Computed values

BaSr2Ti2O7 (I4/mmm); r2SCAN; volume per atom 13.3 Å³/atom
NiCo₂Mn₂Sb₂ (Pmn2₁); r2SCAN; volume per atom 14.9 Å³/atom